- Si(111):H with one H per top Si, etch step (*Si)SiCl3 + HCl(g) → *SiH + SiCl4(g) (HCl breaking the last Si-Si back bond), A = 1.15 nm² per surface cell: ωB97M-V//r²SCAN+rVV10 (remark: not checked against measurements) energy of adsorption before the reaction step (negative if bound) -0.21 eV, reaction energy at infinite separation of both reactants and products -0.44 eV, reaction energy with products still adsorbed, relative to the separated reactants -0.66 eV, desorption energy of the gaseous reaction product 0.23 eV
- hydroxylated α-cristobalite SiO₂(101) (4.9 OH/nm², single silanols), etch step (*O)2SiF2 + CHF3(g) → (*O)SiF3 + *OCHF2 (CHF3 breaking the Si-O back bond; once the site has reacted with 1 HF), 1.63 nm² slab model: RPBE//r²SCAN+rVV10 (remark: not checked against measurements) energy change on adsorption of the intact reactant (negative if bound) 0.17 eV, relative energy of the product (separated reactants = 0) 0.81 eV, product energy relative to the separated reactants at the best site found 0.53 eV